{"formula": "Sc5IrNi4", "sg": "P4/mmm", "case": "(101) face, 9.2 Å slab", "xc": "vdW-DF3-opt2", "density of states within about 0.2 eV of the Fermi level [states/eV per atom]": 0.709}
{"formula": "rutile MgF2", "sg": "P42/mnm", "case": "(110) surface, 13.1 Å film", "xc": "HSE12", "theoretical smallest direct gap [eV]": 8.854, "expt.": "bulk MgF2 (P42/mnm): band gap = 12.0 eV"}
{"formula": "Ta4Ru5Zn", "sg": "P4/mmm", "xc": "DFT-r2SCAN", "lattice constant a [Å]": 3.157, "lattice constant c [Å]": 15.32}
{"formula": "hafnium silicate", "sg": "I41/amd", "case": "Re atom occupying a Si lattice site, 25% Re substitution", "xc": "r2SCANh", "theoretical gap between filled and empty levels [eV]": 2.048, "net spin moment of the cell [μB]": 3, "largest spin moment on one atom [μB]": 1.391}
{"formula": "L12 TiPd3", "case": "Sn atom occupying a Ti lattice site, site fraction 1/8", "xc": "DFT-r2SCAN", "remark": "doubtful: the average over energy may be far from the value at the Fermi level itself, and can even change the other way", "density of states within about 0.4 eV of the Fermi level [states/eV per atom]": 0.534}
{"formula": "Zr8NbMoGa6", "sg": "I-42m", "xc": "MACE-MPA-0 (machine-learned potential)", "transverse speed of sound in a polycrystal [km/s]": 2.802, "elastic Debye temperature [K]": 348.1}
{"formula": "fergusonite lanthanum niobate", "sg": "C2/c", "case": "Mo atom occupying a La lattice site, site fraction 1/4", "xc": "DFT (LDA)", "net spin moment of the cell [μB]": 3.002, "largest spin moment on one atom [μB]": 2.286}
{"formula": "Ru2CoNi", "sg": "Pmmm", "xc": "BEEF-vdW", "net magnetic moment [μB/atom]": 0.34}